Computed values

Within GGA-PBEsol, monoclinic Ba2PbSiSe6 in C2 (remark: doubtful: the cell and its end members may not have kept one structure) is found to have a formation energy referenced to the C2/m phases of BaSiSe3 and BaPbSe3 of 48.23 meV per atom.